Simulation summary

* L12 PdCu3 (Pm-3m, #221), (001) biaxial strain, ε = -0.8%: PBEsol resistivity times mean free path, ρλ (along c) 7.913 10⁻¹⁶ Ω m², energy relative to the unstrained cell 0.849 meV/atom, mean in-plane stress, positive in tension -1.428 GPa